Computed values

Crystal & Symmetry & Case & Theory & Remark & Result \\
\hline
orthorhombic Pd1 Si1 & Pnma & unsupported 0.84-nm-thick nanosheet with (100) faces, made, 12-atomic-layer slab, both surfaces Si-terminated, unrelaxed spacing of 0.97 Å to the subsurface Pd layer, T = 300 K, transport along [010] & r2SCAN & not checked against measurements & width-normalised ballistic conductance for a chemical potential shift of -0.2 eV 5.91 G₀/nm; width-normalised ballistic conductance for a chemical potential shift of -0.1 eV 5.35 G₀/nm; width-normalised ballistic conductance for a chemical potential shift of +0.1 eV 5.25 G₀/nm; width-normalised ballistic conductance for a chemical potential shift of +0.2 eV 5.18 G₀/nm \\
hexagonal Al3 Ir1 & P6₃/mmc & unsupported 1.07-nm-thick nanosheet with (112̄0) faces, made, 5-layer slab at 300 K, current in the [11̄00] direction & r2SCAN & not checked against measurements & conductance per unit width in the ballistic limit 6.02 G₀/nm; ballistic conductance normalised to cross-sectional area 0.437 ×10¹⁵ S/m²; ballistic conductance per area normalized to the bulk value 1.87; conductivity ratio σ/σ_bulk assuming equal, constant relaxation times 1.97 \\
tetragonal Si2 W1 & I4/mmm & unsupported 2.95-nm-thick nanosheet with (110) faces, made, 13-layer slab at 300 K, current in the [11̄1̄] direction & PBEsol + non-self-consistent spin-orbit coupling on rescaled r2SCAN geometries & not checked against measurements & conductance per unit width in the ballistic limit 9.02 G₀/nm; ballistic conductance normalised to cross-sectional area 0.237 ×10¹⁵ S/m²; ballistic conductance per area normalized to the bulk value 1.45; conductivity ratio σ/σ_bulk assuming equal, constant relaxation times 0.751 \\
TaSi2 & P6222 & free-standing 0.22 nm thick (0001) film, 1 atomic layer, 300 K, current along [10-10] & PBEsol on rescaled r2SCAN geometries & not checked against measurements; the relaxation wasn't fully converged & conductance per unit width in the ballistic limit 6.27 G₀/nm; ballistic conductance normalised to cross-sectional area 2.23 ×10¹⁵ S/m²; ballistic conductance per area normalized to the bulk value 6.21; conductivity ratio σ/σ_bulk assuming equal, constant relaxation times 9.69; percentage of ballistic conductance carried by majority-spin electrons 53 % \\
cubic Nb & Im3̄m & unsupported 1.17-nm-thick nanosheet with (110) faces, made, slab of 5 atomic layers, ordered N adlayer (6.4 atoms/nm²) on the top surface, 300 K, transport along [001] & r2SCAN & not checked against measurements; magnetic here, unlike the bulk, perhaps spuriously; functionals differ widely on its moments & width-normalised ballistic conductance for a chemical potential shift of -0.2 eV 20.5 G₀/nm; width-normalised ballistic conductance for a chemical potential shift of -0.1 eV 19.3 G₀/nm; width-normalised ballistic conductance for a chemical potential shift of +0.1 eV 17.7 G₀/nm; width-normalised ballistic conductance for a chemical potential shift of +0.2 eV 18.4 G₀/nm \\
cubic Co1 Si1 & P2₁3 & unsupported 0.62-nm-thick nanosheet with (110) faces, made, Si-terminated 12-layer film, both faces cut 0.58 Å above the next Co/Si layer, one-sided ordered N adsorption of 3.7 atoms/nm² on top, at 300 K, conduction along [11̄0] & r2SCAN & not checked against measurements; magnetic here, unlike the bulk, perhaps spuriously; functionals differ widely on its moments; the adsorbed layer is unstable against desorbing as molecules & width-normalised ballistic conductance for a chemical potential shift of -0.2 eV 2.00 G₀/nm; width-normalised ballistic conductance for a chemical potential shift of -0.1 eV 1.77 G₀/nm; width-normalised ballistic conductance for a chemical potential shift of +0.1 eV 1.05 G₀/nm; width-normalised ballistic conductance for a chemical potential shift of +0.2 eV 1.60 G₀/nm \\
cubic Al2 Pt1 & Fm3̄m & unsupported 0.83-nm-thick nanosheet with (110) faces, made, 4-layer slab at 300 K, current in the [001] direction & RPBE on rescaled r2SCAN geometries & not checked against measurements & conductance per unit width in the ballistic limit 6.68 G₀/nm; ballistic conductance normalised to cross-sectional area 0.613 ×10¹⁵ S/m²; ballistic conductance per area normalized to the bulk value 0.682; conductivity ratio σ/σ_bulk assuming equal, constant relaxation times 0.472 \\
cubic Ag & Fm3̄m & unsupported 1.19-nm-thick nanosheet with (111) faces, made, slab of 5 atomic layers, ordered N adlayer (6.9 atoms/nm²) on the top surface, 300 K, transport along [12̄1] & RPBE on rescaled r2SCAN geometries & not checked against measurements; functionals differ widely on its moments & width-normalised ballistic conductance for a chemical potential shift of -0.2 eV 9.41 G₀/nm; width-normalised ballistic conductance for a chemical potential shift of -0.1 eV 8.82 G₀/nm; width-normalised ballistic conductance for a chemical potential shift of +0.1 eV 8.85 G₀/nm; width-normalised ballistic conductance for a chemical potential shift of +0.2 eV 8.37 G₀/nm \\
Os2Al3 & I4/mmm & free-standing 1.88 nm thick (101) film, 31 atomic layers, both faces Al-terminated and cut 0.59 Å above the next Al layer, 300 K, current along [010] & PBEsol + non-self-consistent spin-orbit coupling on rescaled r2SCAN geometries & not checked against measurements; functionals differ widely on its moments; run without spin, though it may be magnetic & width-normalised ballistic conductance for a chemical potential shift of -0.2 eV 14.8 G₀/nm; width-normalised ballistic conductance for a chemical potential shift of -0.1 eV 12.7 G₀/nm; width-normalised ballistic conductance for a chemical potential shift of +0.1 eV 11.6 G₀/nm; width-normalised ballistic conductance for a chemical potential shift of +0.2 eV 9.25 G₀/nm \\
orthorhombic Ni1 Si1 & Pnma & unsupported 1.11-nm-thick nanosheet with (001) faces, made, 16 atomic layers, Si termination top and bottom, bulk-truncated d12(Si–Ni) = 0.59 Å, ordered N adatoms (5.9 nm⁻²) on the top face only, 300 K, I ∥ [100] & PBEsol on rescaled r2SCAN geometries & not checked against measurements & conductance per unit width in the ballistic limit 6.53 G₀/nm; ballistic conductance normalised to cross-sectional area 0.455 ×10¹⁵ S/m²; ballistic conductance per area normalized to the bulk value 0.696; conductivity ratio σ/σ_bulk assuming equal, constant relaxation times 0.396; ballistic conductance ratio G/G_clean (same crystallographic direction) 1.02 \\
cubic Os1 Si1 & Pm3̄m & unsupported 1.1-nm-thick nanosheet with (111) faces, made, 13 atomic planes, both outermost planes Si, [101̄] transport at 300 K & r2SCAN & not checked against measurements & width-normalised ballistic conductance for a chemical potential shift of -0.2 eV 9.33 G₀/nm; width-normalised ballistic conductance for a chemical potential shift of -0.1 eV 9.05 G₀/nm; width-normalised ballistic conductance for a chemical potential shift of +0.1 eV 7.53 G₀/nm; width-normalised ballistic conductance for a chemical potential shift of +0.2 eV 6.80 G₀/nm \\
cubic Ru1 Si1 & Pm3̄m & unsupported 2.27-nm-thick nanosheet with (110) faces, made, 11-layer slab at 300 K, current in the [11̄0] direction & r2SCAN & not checked against measurements & conductance per unit width in the ballistic limit 12.9 G₀/nm; ballistic conductance normalised to cross-sectional area 0.442 ×10¹⁵ S/m²; ballistic conductance per area normalized to the bulk value 1.03; conductivity ratio σ/σ_bulk assuming equal, constant relaxation times 0.799 \\
AuAl2 & Fm-3m & free-standing 2.9 nm thick (100) film, 19 atomic layers, both faces Al-terminated, 300 K, current along [011] & PBEsol on rescaled r2SCAN geometries & not checked against measurements & width-normalised ballistic conductance for a chemical potential shift of -0.2 eV 27.2 G₀/nm; width-normalised ballistic conductance for a chemical potential shift of -0.1 eV 27.1 G₀/nm; width-normalised ballistic conductance for a chemical potential shift of +0.1 eV 27.6 G₀/nm; width-normalised ballistic conductance for a chemical potential shift of +0.2 eV 24.3 G₀/nm \\
PtAl & P213 & free-standing 4.88 nm thick (100) film, 40 atomic layers, both faces Al/Pt-terminated and cut 0.92 Å above the next Al/Pt layer, 300 K, current along the more conductive in-plane <100> axis & r2SCAN & not checked against measurements & conductance per unit width in the ballistic limit 10.2 G₀/nm; ballistic conductance normalised to cross-sectional area 0.163 ×10¹⁵ S/m²; ballistic conductance per area normalized to the bulk value 0.804; conductivity ratio σ/σ_bulk assuming equal, constant relaxation times 0.727 \\
cubic Pt & Fm3̄m & unsupported 0.68-nm-thick nanosheet with (111) faces, made, slab of 3 atomic layers, ordered N adlayer (7.5 atoms/nm²) on the top surface, 300 K, transport along [12̄1] & r2SCAN on rescaled PBEsol geometries & not checked against measurements & conductance per unit width in the ballistic limit 8.98 G₀/nm; ballistic conductance normalised to cross-sectional area 1.02 ×10¹⁵ S/m²; ballistic conductance per area normalized to the bulk value 0.495; conductivity ratio σ/σ_bulk assuming equal, constant relaxation times 0.338; ballistic conductance ratio G/G_clean (same crystallographic direction) 0.596 \\
cubic Ni & Fm3̄m & unsupported 1.21-nm-thick nanosheet with (100) faces, made, 7-layer slab at 300 K, current in the [011] direction & PBEsol & not checked against measurements & conductance per unit width in the ballistic limit 25.5 G₀/nm; ballistic conductance normalised to cross-sectional area 1.63 ×10¹⁵ S/m²; ballistic conductance per area normalized to the bulk value 0.857; conductivity ratio σ/σ_bulk assuming equal, constant relaxation times 0.828; percentage of ballistic conductance carried by majority-spin electrons 33 % \\